With transition-state theory on r2SCAN+rVV10, we obtain for the reaction HfI4 → HfI3* + I* at a full inhibitor layer of pyridine (bound by pyridine → C5H4N* + ½ H2; 4.7 per nm²), less one molecule per cell, on clean tungsten (110) surface (1.48 nm² cell, gas at 10 Pa) (remark: not checked against measurements; from a constrained structure, not a true saddle; the inhibitors move aside, over an unknown barrier; the rate leaves out the wait in a deeper state, so may be far too fast; the top may be a constrained point on the way into the layer; with estimated vibrations) a Arrhenius activation energy of the reaction from the adsorbed state (250 °C) of 0.30 eV and a log10 of the prefactor of the reaction from the adsorbed state in s⁻¹ (250 °C) of 13.1. Calculations on the reaction Ru(tmm)(CO)3 → RuC7H6O3* (in which the surface's O-H bond parts; Ru(tmm)(CO)3 = tricarbonyl(trimethylenemethane)ruthenium) on OH-terminated monoclinic HfO2(-111) (2.3 terminal and 2.3 bridging OH nm⁻²) (1.31 nm² cell, gas at 10 Pa) with transition-state theory on rev-vdW-DF2//r2SCAN+rVV10 (remark: this method missed its lab check on sticking probabilities) yield a Arrhenius activation energy of the reaction from the adsorbed state (250 °C) of 0.63 eV, a log10 of the rate constant of the reaction from the adsorbed state in s⁻¹ (250 °C) of 5.6, a log10 of the reverse rate constant in s⁻¹ (250 °C) of 7.5 and a log10 of the forward rate per site in s⁻¹, ignoring the reverse reaction (250 °C) of -2.7. With transition-state theory on optB88-vdW//r2SCAN+rVV10, we obtain for the reaction [C4H9S]* + HfCl4 → Cl* + [C4H9S]HfCl3 at a full inhibitor layer of butanethiol (bound by BuSH → C4H9S* + ½ H2; 5.0 per nm²) on Mo(110), with half a layer of O in threefold hollows (2×1) (1.82 nm² cell, gas at 10 Pa) (remark: not checked against measurements; from a constrained structure, not a true saddle; the products lie above the transition state; the top may be a constrained point on the way into the layer; with estimated vibrations) a Arrhenius activation energy of the reaction from the adsorbed state (250 °C) of 1.44 eV, a log10 of the rate constant of the reaction from the adsorbed state in s⁻¹ (250 °C) of -1.3 and a log10 of the reaction probability per collision (250 °C) of -12.7. With transition-state theory on rev-vdW-DF2//r2SCAN+rVV10, we obtain for the reaction RuCp2 → Ru(C5H5)* + C5H5* (opening one of the surface's Si-O bonds; RuCp2 = bis(cyclopentadienyl)ruthenium) on dehydrated amorphous SiO2 with 1.4 free OH groups per nm² and strained, exposed Si atoms (1.45 nm² cell, gas at 10 Pa) (remark: this method missed its lab check on sticking probabilities; an unconfirmed saddle; one patch of a glass that a learned potential made; the slab has a lower form; with estimated vibrations) a Arrhenius activation energy of the reaction from the adsorbed state (250 °C) of 1.10 eV, a log10 of the rate constant of the reaction from the adsorbed state in s⁻¹ (250 °C) of 1.6, a log10 of the reverse rate constant in s⁻¹ (250 °C) of 10.0 and a log10 of the forward rate per site in s⁻¹, ignoring the reverse reaction (250 °C) of -4.7. With transition-state theory on rev-vdW-DF2//r2SCAN+rVV10, we obtain for the reaction C8H18O3P* + H2O → OctPO3H2 + OH* at a full inhibitor layer of octylphosphonic acid (bound by OctPO3H2 → PC8H18O3* + ½ H2; 5.7 per nm²) on clean ruthenium (0001) surface (1.57 nm² cell, gas at 10 Pa) (remark: r2SCAN+rVV10 missed its lab check on layers' densities and losses; a higher saddle may lie on the way; includes a rearrangement of the surface; other bonds change too) a Arrhenius activation energy of the reaction from the adsorbed state (250 °C) of 3.19 eV and a log10 of the rate constant of the reaction from the adsorbed state in s⁻¹ (250 °C) of -18.1. Calculations on the reaction [C4H9S]* + HfCl4 → Cl* + [C4H9S]HfCl3 at a full inhibitor layer of butanethiol (bound by BuSH → C4H9S* + ½ H2; 5.7 per nm²), less one molecule per cell, on clean iridium (111) surface (1.59 nm² cell, gas at 10 Pa) with transition-state theory on optB88-vdW//r2SCAN+rVV10 (remark: not checked against measurements; from a constrained structure, not a true saddle; the top may be a constrained point on the way into the layer; with estimated vibrations) yield a Arrhenius activation energy of the reaction from the adsorbed state (250 °C) of 1.65 eV, a log10 of the rate constant of the reaction from the adsorbed state in s⁻¹ (250 °C) of -2.4 and a log10 of the reaction probability per collision (250 °C) of -12.4. Calculations on the reaction Co(CO)2(C5H4)* + H2 → Co(CO)(C5H4)(H2)* + CO (with the co-reactant's H-H bond parted) on Cu2O(100) with 5.6 bridging OH per nm² (a model of copper's native oxide), carrying the product of CoCp(CO)2 → C7H4CoO2* + H* (by C-H scission) (1.43 nm² cell, gas at 10 Pa) with transition-state theory on HSE06-D3(BJ)//r2SCAN+rVV10 (remark: not checked against measurements; a higher saddle may lie on the way; a spin crossing wasn't calculated; an approximate top, which may be no true saddle; its electronic state is in doubt; the precursor's own reaction is doubtful; with estimated vibrations) yield a Arrhenius activation energy of the reaction from the adsorbed state (250 °C) of 1.64 eV, a log10 of the rate constant of the reaction from the adsorbed state in s⁻¹ (250 °C) of -3.7, a log10 of the reverse rate constant in s⁻¹ (250 °C) of 4.6 and a log10 of the reaction probability per collision (250 °C) of -16.5. With transition-state theory on r2SCAN+rVV10, we obtain for the reaction N-H* + Ru(tmm)(CO)3 → N-Ru(CO)3(tmm·H)* (Ru(tmm)(CO)3 = tricarbonyl(trimethylenemethane)ruthenium) at a full inhibitor layer of pinacolborane (bound by HBpin + H* → BC6H12O2* + H2; 1.7 per nm²) on a-Si3N4 with 4.3 NH2/nm² and 4.3 NH/nm² (1.16 nm² cell, gas at 10 Pa) (remark: not checked against measurements; its edge-sharing tetrahedra may be unusually reactive; one patch of a glass that a learned potential made; the slab has a lower form; with estimated vibrations) a Arrhenius activation energy of the reaction from the adsorbed state (250 °C) of 1.26 eV, a log10 of the prefactor of the reaction from the adsorbed state in s⁻¹ (250 °C) of 13.2, a log10 of the rate constant of the reaction from the adsorbed state in s⁻¹ (250 °C) of 1.0, a log10 of the reverse rate constant in s⁻¹ (250 °C) of 8.2 and a log10 of the forward rate per site in s⁻¹, ignoring the reverse reaction (250 °C) of -8.0. Calculations on the reaction [C8H17O3P]H* + MoCl5 → [C8H17O3P]MoCl4* + HCl at a full inhibitor layer of octylphosphonic acid (bound by OctPO3H2 → PC8H18O3* + ½ H2; 5.0 per nm²) on bare TiN(100) (1.78 nm² cell, gas at 10 Pa) with transition-state theory on rev-vdW-DF2//r2SCAN+rVV10 (remark: not checked against measurements; a higher saddle may lie on the way; the adsorbed precursor is ionized, so this holds only at about one per cell; with estimated vibrations) yield a Arrhenius activation energy of the reaction from the adsorbed state (400 °C) of 1.78 eV and a log10 of the rate constant of the reaction from the adsorbed state in s⁻¹ (400 °C) of -2.5. With transition-state theory on optB88-vdW//r2SCAN+rVV10, we obtain for the reaction Ru(tmm)(CO)3 → Ru(tmm)(CO)2* + CO* (Ru(tmm)(CO)3 = tricarbonyl(trimethylenemethane)ruthenium) at a full inhibitor layer of 1,3-diisopropylimidazol-2-ylidene (bound by IiPr → IiPr*; 1.3 per nm²) on bare Cu(111) (1.48 nm² cell, gas at 10 Pa) (remark: not checked against measurements; from a constrained structure, not a true saddle; the inhibitors move aside, over an unknown barrier; the top may be a constrained point on the way into the layer; with estimated vibrations) a Arrhenius activation energy of the reaction from the adsorbed state (250 °C) of 1.09 eV, a log10 of the rate constant of the reaction from the adsorbed state in s⁻¹ (250 °C) of 1.5, a log10 of the reverse rate constant in s⁻¹ (250 °C) of 4.1 and a log10 of the forward rate per site in s⁻¹, ignoring the reverse reaction (250 °C) of -6.8. With transition-state theory on rev-vdW-DF2//r2SCAN+rVV10, we obtain for the reaction RuCp2 → C10H9Ru* + H* (by C-H scission; RuCp2 = bis(cyclopentadienyl)ruthenium) on bare NiSi(010) surface, indexed in Pnma with b as the shortest axis (1.13 nm² cell, gas at 10 Pa) (remark: this method missed its lab check on sticking probabilities; a higher saddle may lie on the way; crowded by its periodic images; the adsorbed molecule has a nearly broken bond; the slab has a lower form; with estimated vibrations) a Arrhenius activation energy of the reaction from the adsorbed state (250 °C) of 1.33 eV and a log10 of the rate constant of the reaction from the adsorbed state in s⁻¹ (250 °C) of -0.5. With transition-state theory on rev-vdW-DF2//r2SCAN+rVV10, we obtain for the reaction N-H* + SiMe3(NMe2) → N-SiMe3* + HNMe2 (SiMe3(NMe2) = (dimethylamino)trimethylsilane) on θ-TaN(0001), with a full layer of NH in the places of the next N (0.89 nm² cell, gas at 10 Pa) (remark: this method missed its lab check on sticking probabilities; a structure isn't fully relaxed; its electronic state is in doubt) a Arrhenius activation energy of the reaction from the adsorbed state (250 °C) of 2.92 eV, a log10 of the rate constant of the reaction from the adsorbed state in s⁻¹ (250 °C) of -18.5, a log10 of the reverse rate constant in s⁻¹ (250 °C) of -17.2 and a log10 of the reaction probability per collision (250 °C) of -31.4. Calculations on the reaction RuH(PhEt)* + H2 → RuH(H2)* + PhEt on Si(100)-(2×1), with one H on each dimer atom, carrying the product of Ru(PhEt)(Et-chd) → Ru(PhEt)* + Et-chd (1.18 nm² cell, gas at 10 Pa) with transition-state theory on rev-vdW-DF2//r2SCAN+rVV10 (remark: not checked against measurements; a lower path may exist; the precursor's own reaction is doubtful; the products lie above the transition state) yield a Arrhenius activation energy of the reaction from the adsorbed state (250 °C) of 1.30 eV, a log10 of the rate constant of the reaction from the adsorbed state in s⁻¹ (250 °C) of -0.4 and a log10 of the reaction probability per collision (250 °C) of -13.7. Calculations on the reaction O-H* + ZnEt2 → O-ZnEt* + C2H6 (ZnEt2 = diethylzinc) at a full inhibitor layer of aniline (bound by aniline + OH* → C6H6N* + H2O; 4.5 per nm²) on a-Al2O3 (7.2 OH/nm²) (1.11 nm² cell, gas at 10 Pa) with transition-state theory on r2SCAN+rVV10 (remark: not checked against measurements; one patch of a glass that a learned potential made; the slab has a lower form; with estimated vibrations) yield a Arrhenius activation energy of the reaction from the adsorbed state (250 °C) of 1.75 eV, a log10 of the prefactor of the reaction from the adsorbed state in s⁻¹ (250 °C) of 11.7, a log10 of the rate constant of the reaction from the adsorbed state in s⁻¹ (250 °C) of -5.2, a log10 of the reverse rate constant in s⁻¹ (250 °C) of -11.5 and a log10 of the reaction probability per collision (250 °C) of -18.4. Calculations on the reaction Mo(MeCp)(CO)2(NO) → Mo(MeCp)(CO)(NO)* + CO (Mo(MeCp)(CO)2(NO) = dicarbonyl(methylcyclopentadienyl)(nitrosyl)molybdenum) on amorphous MoO3, OH coverage 4.1 nm⁻² (native MoOx model) (1.46 nm² cell, gas at 10 Pa) with transition-state theory on r2SCAN+rVV10 (remark: this method missed its lab check on sticking probabilities; an upper limit; from a constrained structure, not a true saddle; one patch of a glass that a learned potential made; with estimated vibrations) yield a Arrhenius activation energy of the reaction from the adsorbed state (250 °C) of 0.68 eV, a log10 of the prefactor of the reaction from the adsorbed state in s⁻¹ (250 °C) of 12.0, a log10 of the rate constant of the reaction from the adsorbed state in s⁻¹ (250 °C) of 5.4 and a log10 of the reaction probability per collision (250 °C) of -3.2.